Computed values

| formula | symmetry | functional | result |
|---|---|---|---|
| RbIBr6 | P-1 | DFT (r2SCAN) | theoretical density 3.701 g cm⁻³; mean nearest-neighbour distance 2.719 Å; a-axis length 5.503 Å; b-axis lattice constant 7.341 Å; c 8.396 Å; ⟨d⟩ from the Rb site to its 6 NNs 3.593 Å |
| ordered Rb0.5K2.5As | P3m1 | MACE-MPA-0 (machine-learned potential) | ΔHf -0.32 eV/atom |